Computed values

Task: estimate the r2SCAN result for Rb4KReO6 [C2/m].
Answer: calculated energy gap 2.74 eV

Task: estimate the r2SCAN+rVV10 result for KNp2Cl8 [P-1].
Answer: calculated band gap with SOC 0.00 eV

Task: estimate the r2SCAN+rVV10 result for Sr2Ge2Bi [P4/mbm].
Answer: occupation n_4s per Ge atom 1.6, occupied Ge 4s band center relative to the Fermi level -8.09 eV, occupation n_4p per Ge atom 3.4, occupied Ge 4p band center relative to the Fermi level -2.03 eV, occupation n_6s per Bi atom 1.9 and occupied Bi 6s band center relative to the Fermi level -10.92 eV

Q: What does r2SCAN+rVV10 give for BaSn2Cl6 [C2/m]?
A: The ⟨q_Bader⟩(Ba) is 1.65 e, the ⟨q_Bader⟩(Sn) is 1.30 e and the ⟨q_Bader⟩(Cl) is -0.71 e.